DFT results

* B6Ba2Ni9 [#167]: r²SCAN (remark: metallic, and in good metals electrons carry most of the heat) K/G 2.98, longitudinal sound velocity 5.63 km s⁻¹, transverse elastic wave velocity vt 2.71 km s⁻¹, average sound velocity 3.04 km s⁻¹, Debye temp. 394 K, κ_min 1.2 W m-1 K-1